* gallium arsenide, Ga–vacancy defect pair (Ga_As–V_As), charge 0, spin 1/2, about C1 symmetry, nucleus: As with 4 Ga at 2.40 to 2.51 Å, 3.8 Å from the atom with the most spin: HSE06 arsenic-75 quadrupolar coupling constant C_Q -34.6 MHz, η_EFG 0.88, integrated spin magnetization in the atom's Voronoi volume 0.057 electrons, N_s↑ − N_s↓ in the atom's PAW sphere 0.004 electrons, p-orbital spin population in the atom's PAW sphere 0.027 electrons, d-orbital spin population in the atom's PAW sphere 0.001 electrons